formula  system  method  remark  Fermi-referenced Ir 4f7/2 XPS binding energy calibrated to a single measured peak [eV]  Ir 4f7/2 binding energy shift relative to the substrate peak [eV]
adsorbate-free Ir (111) facet  surface Ir atom (bonded to 9 Ir, and to Cl and Ta of the adsorbate; 0.1 Å above the adsorbate-free surface's top heavy atom; one of 2 alike) beside the adsorbed product of the step TaCl5 → TaCl4* + Cl*, coverage 0.98 per nm²  RPBE ΔSCF on r²SCAN+rVV10 geometries  its lab check passed, but had no case like this; the product may have lower forms  60.50  -0.31